DFT results

| formula | space group | method | result |
|---|---|---|---|
| Ag3Ru(NH3)6(CN)6·2H2O | P-1 | r2SCAN+rVV10 | site moments (Ru) 0.71 μB |
| Br9 O4 Pb8 Tl1 | P4/n | r2SCAN + spin-orbit coupling | valence spin splitting 0.00 meV; valence spin splitting coefficient α 0.00 eV Å; conduction spin splitting 0.00 meV; conduction spin splitting coefficient α 0.00 eV Å |
| Fe1 Mg6 O8 Zn1 | Cmmm | r2SCAN+U | electron density of states mass 0.35 m_e; effective density of conduction states at 300 K 5.2e+18 per cm³; distance to the next conduction band of its spin 0.52 eV; hole mass 36 m_e; hole density of states mass 16 m_e; effective density of valence states at 300 K 1.6e+21 per cm³ |
| Ca1 Cu1 Ir1 La1 | Amm2 | DFT (r2SCAN) | mean Bader charge (Ca) 1.33 e; mean Bader charge (La) 1.34 e; mean Bader charge (Ir) -1.78 e; mean Bader charge (Cu) -0.89 e |
| LuFe4Cm3O12 | Pm | r2SCAN+U | electrons per atom (filled shells, Lu 5d) 1.2; band centre from the valence band top (filled shells, Lu 5d) -3.29 eV; electrons per atom (filled shells, Lu 4f) 14; band centre from the valence band top (filled shells, Lu 4f) -2.67 eV; electrons per atom (filled shells, Fe 3d) 5.7; band centre from the valence band top (filled shells, Fe 3d) -5.65 eV |
| ordered CaNi2As0.5P1.5 | P-4m2 | hybrid DFT (HSE06) | calculated band gap 0.00 eV |
| Ce2 S6 U1 | Immm | DFT (r2SCAN) | volume 23.3 Å³/atom |
| La1 S1 Te2 | Cmcm | r2SCAN+rVV10 | elastic constant (C11) 121 GPa; elastic constant (C12) 8.3 GPa; elastic constant (C13) 75.8 GPa; elastic constant (C22) 62.4 GPa; elastic constant (C23) 8.7 GPa; elastic constant (C33) 120 GPa |